| formula | space group | system | experimental value | theory | remark | result |
|---|---|---|---|---|---|---|
| anatase TiO2 | I41/amd | +2.25% shear strain between [001] and [110] | unstrained TiO2 (anatase, I41/amd): electron mass 1 m_e (single crystal) | r2SCAN | - | electron band mass 0.63 m0 |
| PbPo (lead polonide) | Fm$\bar{3}$m | - | - | HSE06 | - | calculated band gap 0.60 eV |
| In$_2$TiCl$_6$ | P$\bar{3}$m1 | - | - | rev-vdW-DF2 | - | volume per atom 25.7 Å3/atom |
| NaAgBaFeV2O8 | P3m1 | +2% biaxial strain in the (0001) plane | - | HSE06 | doubtful: a missing or small moment may come from starting with too little spin, or none | calculated band gap 3.07 eV |
| Lu$_2$AsTe | P6$_3$/mmc | using the Sc$_2$AsTe cell parameters | - | HSE12 | - | calculated band gap 0.00 eV |
| HfTi$_2$Ga$_4$ | Immm | - | - | r2SCAN | - | volume per atom 16.4 Å3/atom |
| Zr$_2$SnSSe$_5$ | P3m1 | - | - | rev-vdW-DF2 | - | calculated band gap 0.24 eV |
| Sr$_2$IrZn | P2$_1$/m | - | - | PET-OMat-S (machine-learned potential) | without LO-TO splitting | top zone-centre optical mode 186 cm-1 |
| Rb$_4$IrS$_4$ | C2/m | - | - | PBEsol | not the ground state | average DOS within approximately ±0.2 eV of the Fermi level 0.438 states/eV per atom; spin polarization near the Fermi level -84.78 %; G$_{VRH}$ 9.01 GPa; Hill-averaged Young's modulus 23.39 GPa; max. atomic spin moment m$_s$ 1.224 μ_B; Hill-averaged Poisson ratio 0.298 |
| SrAg2F8 | I422 | - | - | PBEsol | - | electron band mass 3.03 m0 |
| InNiGaF$_6$ | P312 | - | - | HSE06 | - | Debye temperature Θ$_D$ from the average sound velocity 247.4 K |
| Nb$_2$RuIrO$_8$ | Imm2 | +1.5% biaxial strain parallel to (001), zero out-of-plane strain | - | LDA | - | average DOS within approximately ±0.4 eV of the Fermi level 0.353 states/eV per atom; spin polarization near the Fermi level -9.45 %; max. atomic spin moment m$_s$ 0.343 μ_B; strain-induced change in total energy 9.314 meV/atom; average of the two in-plane principal stresses (tension taken as positive) 8.866 GPa |